zinc-blende gallium arsenide (space group F-43m), nearest-neighbor V_As–Ga_As pair, charge 0, spin 1/2, about C1 symmetry, nucleus: As with 4 Ga at 2.45 to 2.50 Å, 4.12 Å from the atom with the most spin by DD-PBE0 on HSE06 geometries (remark: the isotropic part lacks core polarization) → isotropic hyperfine coupling to arsenic-75 54.4 MHz, ⁷⁵As anisotropic hyperfine constant b (A∥ = a + 2b) 22.1 MHz